DFT results

formula & space group & case & method & remark & density of states within about 0.2 eV of the Fermi level [states/eV per atom] \\
\hline
BNbC2 & R3m, No. 160 & on the lattice of BVC2 & revPBE & - & 0.100 \\
YInN2 & P4/mmm & - & BLYP & doubtful & 0.036 \\